{"compound": "MgAgB", "space_group": "P-3m1", "method": "r2SCAN", "volume [Å³/atom]": 14}
{"compound": "orthorhombic HfGeS₄", "space_group": "No. 62", "method": "HSEsol", "calculated least direct gap [eV]": 1.68, "calculated band gap with spin-orbit coupling [eV]": 1.68, "density [g/cm³]": 3.81, "energy above competing phases [meV/atom]": 92}